Computed values

compound	space group	system	method	WF [eV]
Zr8Co2IrCu	C222	(110) surface, ending in Zr over Zr2CoCu	r2SCAN	3.70
AuIn2Pd(10-10) slab	P-3m1, No. 164	In termination above PdAu	r2SCAN	4.00
Bi8Se3(01-12) slab	R-3m, No. 166	Se termination above Bi	r2SCAN+rVV10	4.21
Co2Ge4Y3(001) slab	C2/m, No. 12	Y termination above Co	r2SCAN	2.85
SrBi3	Pm-3m	(110) surface, ending in half a plane of Bi over SrBi	r2SCAN+rVV10	3.96
AlFe4Si2V(0001) slab	R-3m, No. 166	Al termination above Fe	r2SCAN	4.77
Ga2VO4	Imma	(001) surface, ending in 2 O over 2 V	r2SCAN	3.29
Ni4Si4U3(001) slab	Immm, No. 71	Ni termination above Si	r2SCAN	4.27
Ga7La2Pd(112) slab	P4mm, No. 99	PdGa termination above La2Ga4	r2SCAN	3.94
rock salt lanthanum monotelluride(111) slab	-	Te termination above La	r2SCAN+rVV10	5.15
AuInTm(11-21) slab	P-62m, No. 189	2 Au termination above 2 Tm	r2SCAN	3.72
Al2Li3(0001) slab	R-3m, No. 166	Li termination above Li and Al	r2SCAN	2.88
Rh7Bi4S4	C2/m	(110) surface, ending in 2 Rh over Rh	r2SCAN	4.54
Fe5O7	C2/m	(101) surface, ending in O over O, O and Fe	r2SCAN	5.16
Ba2CaCu2HgO6	P4/mmm	(103) surface, ending in half a plane of CaHg over CuO	r2SCAN	3.59
Au2Mg(010) slab	Cmcm, No. 63	Mg termination above Au	r2SCAN	4.03
AgBaZn(0001) slab	P-6m2, No. 187	half a layer of Ba termination above AgZn	r2SCAN	2.05
pentaniobium trisilicide(101) slab	I4/mcm, No. 140	Nb termination above Si	r2SCAN	3.91
Fe3Co2Al3	R3m	(10-11) surface, ending in Fe over Fe and Co	r2SCAN	3.63
Al2La5Ru3(110) slab	I213, No. 199	half a layer of LaRu termination above La	r2SCAN	2.59
Cu3Mg2Ni(01-12) slab	R-3m, No. 166	2 Cu termination above Mg	r2SCAN	4.26
C15 TaV2	Fd-3m	(111) surface, ending in 3 V over Ta	r2SCAN	4.39
SrPtSi	P213	(110) surface, ending in Sr over SrPtSi	r2SCAN	2.48
N4Nb3Ti(111) slab	Pm-3m, No. 221	4 N termination above TiNb3	r2SCAN	5.55